Q: What does DFT-HSE06 give for MgHg6Se5Te2 (space group R3m)?
A: The calculated electronic band gap is 0.0 eV.

Task: estimate the sX-LDA result for Li2MnCl4 (lithium manganese chloride) (space group I-4, No. 82).
Answer: calculated electronic band gap 5.5 eV

Task: estimate the SCAN result for NiAu2 intermetallic (space group Cmcm, No. 63).
Answer: calculated electronic band gap 0.0 eV

Task: estimate the DFT-HSE06 result for Sc2BiSb (scandium bismuth antimonide) (space group P63/mmc, No. 194).
Answer: calculated electronic band gap 0.0 eV

Task: estimate the HISS result for SiH2Br2 (space group C2/c, No. 15) (at 2 GPa).
Answer: calculated electronic band gap 6.5 eV

Task: estimate the BEEF-vdW result for Sc5AsBi4 (space group Immm, No. 71).
Answer: calculated electronic band gap 0.0 eV

Task: estimate the DFT-HSE06 result for In7GaP2As6 (space group Pmm2, No. 25).
Answer: calculated electronic band gap 0.7 eV

Q: What does Hartree-Fock give for Mn3WO6 (manganese tungsten oxide) (space group R-3, No. 148) (-1% uniaxial strain along [11-20]) (remark: not the ground state)?
A: The calculated electronic band gap is 11.4 eV.